According to PBE0-D3(BJ), the gas-phase reaction TaF4(OEt) → TaF4(OH) + C2H4 (remark: not checked against measurements) has an activation enthalpy at 298 K (one step) of 219.5 kJ/mol and an activation entropy at 298 K and 1 bar (one step) of -3 J/(mol K).
At the r2SCAN level, Cr incorporated on the Hf sublattice in ordered Hf$_{0.5}$Zr$_{0.5}$O$_2$ [Pc] (an ordered alloy, in its lowest form at each charge) (remark: the supercell may bias an open shell's anisotropy; not checked against measurements) shows a lowest principal value of the elastic dipole (positive if it expands the crystal) (charge -1, Fermi level at the valence band top) of -4.0 eV, a middle principal value of the elastic dipole (positive if it expands the crystal) (charge -1, Fermi level at the valence band top) of -3.0 eV and a highest principal value of the elastic dipole (positive if it expands the crystal) (charge -1, Fermi level at the valence band top) of 3.4 eV.